Simulation summary

HISS run on an O vacancy near the interface of amorphous ZrO2 on amorphous Al2O3, 5.2 Å into the amorphous Al2O3 from interface 1 (remark: one site in one model; a nearby site is lower; a lower state of another sort isn't counted; a lower structure may be missing; the same calculation in HSE06 missed its lab check) finished: transition level above valence band of amorphous ZrO2 (+2/0) = 3.20 eV